Calculated properties

[r²SCAN + harmonic transition-state theory] a C dangling bond (backed by three Si) near the interface of SiO2 on the polar faces of 4H-SiC, 0.8 Å into the 4H-SiC from interface 2, the C face, (000-1), of 4H-SiC against SiO2, total charge 0, reaction: C-H + HCl → C-Cl + H2 (remark: one path at one site in one model; an end point may not be fully relaxed; the reactants have a lower arrangement; only H's modes are counted; no tunnelling; not checked against measurements): forward H/D kinetic isotope effect at 125 °C = 5.4, forward H/D kinetic isotope effect at 400 °C = 2.8
[r²SCAN + harmonic transition-state theory] Si dangling bond with two Si and one O back bonds near the Si(001)/HfSiO4 interface, 0.6 Å into the Si from interface 2, the lower (001) face of Si against HfSiO4, total charge 0, reaction: Si-Cl + H2O → Si-OH + HCl (remark: one path at one site in one model; more than one step, with one saddle converged; only H's modes are counted, with one too many at the saddle; no tunnelling; not checked against measurements): forward H/D kinetic isotope effect at 125 °C = 2.1, forward H/D kinetic isotope effect at 400 °C = 1.5, deuterium kinetic isotope effect (kH/kD) for the backward reaction at 125 °C = 1.0, deuterium kinetic isotope effect (kH/kD) for the backward reaction at 400 °C = 1.0
[r²SCAN + harmonic transition-state theory] regular O atom near the interface of Al2O3 on cation-terminated In0.5Ga0.5As(001), 1.0 Å into the amorphous Al2O3 from interface 1, the upper cation-terminated (001) face of In0.5Ga0.5As against Al2O3, total charge +1, reaction: H in a bond of the channel → H on the interface's O (remark: one path at one site in one model; only H's modes are counted, with one too many at the saddle; no tunnelling; not checked against measurements): forward H/D kinetic isotope effect at 125 °C = 1.6, forward H/D kinetic isotope effect at 400 °C = 1.3, deuterium kinetic isotope effect (kH/kD) for the backward reaction at 125 °C = 3.7, deuterium kinetic isotope effect (kH/kD) for the backward reaction at 400 °C = 1.9
[r²SCAN+rVV10 + harmonic transition-state theory] an S vacancy near the interface of amorphous Al2O3 on monolayer MoS2, 1.5 Å into the monolayer MoS2 from interface 2, total charge +1, reaction: H in the S vacancy → the vacancy + H on a nearby anion (remark: one path at one site in one model; only H's modes are counted; no tunnelling; not checked against measurements): forward H/D kinetic isotope effect at 125 °C = 1.0, forward H/D kinetic isotope effect at 400 °C = 1.1, deuterium kinetic isotope effect (kH/kD) for the backward reaction at 125 °C = 3.4, deuterium kinetic isotope effect (kH/kD) for the backward reaction at 400 °C = 2.2
[r²SCAN + harmonic transition-state theory] O vacancy in the interfacial region of orthorhombic HfO2(100) on amorphous Al2O3, 0.0 Å into the amorphous Al2O3 from interface 1, total charge +1, reaction: H in the O vacancy → the vacancy + H on a nearby anion (remark: one path at one site in one model; only H's modes are counted; no tunnelling; not checked against measurements): forward H/D kinetic isotope effect at 125 °C = 1.9, forward H/D kinetic isotope effect at 400 °C = 1.6